Simulation summary

## AlCu3 (space group P21/m), (010) slab, film thickness 5.4 Å
PBEsol results
γ_surf: 1.71 J/m2

## PbCdSc4 (space group P-6m2), (11-20) slab, film thickness 5.0 Å
PBEsol results
γ_surf: 1.14 J/m2

## La2Si3N4O3 (space group P-421m), (100) surface, 11.7 Å film
PBE results
γ_surf: 2.16 J/m2

## IrTiSi2 (space group P21/m), (001) slab, film thickness 12.0 Å
LDA results
remark: doubtful: it includes the strain energy of another functional's geometry
γ_surf: 2.32 J/m2